rev-vdW-DF2//r²SCAN+rVV10 gives the etch step (*O)3SiF + HCl(g) → (*O)2SiClF + *OH (HCl breaking the Si-O back bond) on SiO2 (amorphous, free surface OH: 1.4 nm⁻²) (at the Si that starts bonded to F at 1.58, O at 1.63, O at 1.63 and O at 1.65 Å, whose 1.65 Å bond breaks, 1.45 nm² cell) (remark: r2SCAN+rVV10 missed its lab check on barriers; one patch of a glass that a learned potential made; one site of one small amorphous model; other bonds change too; the surface is metastable, as it has a lower form) a reaction barrier measured from the adsorbed initial state of 1.33 eV, a relative TS energy (separated reactants = 0) of 0.88 eV, a ΔE‡_rev of 1.99 eV and an effective barrier (largest energy rise from an earlier to a later state along the pathway) of 1.33 eV.
HSE06-D3(BJ)//r²SCAN+rVV10 predicts that the reaction H* + H* → H2(g) (recombinative desorption) at an adatom and the nearest rest atom (Si-H and Si-H) on otherwise clean Si(111)-2×2 with adatoms (1.54 nm² cell) (remark: r2SCAN+rVV10 missed its lab check on barriers) has an activation energy barrier (Ea) of 2.38 eV and a barrier for the back reaction of the adsorbed products of 0.64 eV.